{"compound": "B2 LaIn", "system": "species: O2", "method": "DFT-r2SCAN", "exothermicity of the O2 uptake reaction [eV per molecule]": 11.66, "O2 uptake by weight in the first reaction step [%]": 3.8}
{"compound": "PbMg(CO3)2", "space_group": "R32", "method": "DFT-r2SCAN", "density [g cm⁻³]": 4.99, "energy relative to competing phases [meV/atom]": 26, "E_coh per atom [eV atom⁻¹]": 5.51}
{"compound": "sodium-doped SnS with a dopant concentration of 10^15.6 cm⁻³, annealed at 250 °C after growth at 300 °C, an anion share of 1 and a hydrogen partial pressure of 10^0 bar", "method": "VASP (PBEsol with hybrid band edges)", "remark": "hydrogen from H2 or its compound with the anion, whichever gives it the lower chemical potential; an upper limit", "log10 of the number of compensating elementary charges per cm³": 12}
{"compound": "monoclinic GaAlS3", "space_group": "No. 9", "method": "HSE06+D3", "enthalpy of formation [eV atom⁻¹]": -1.00}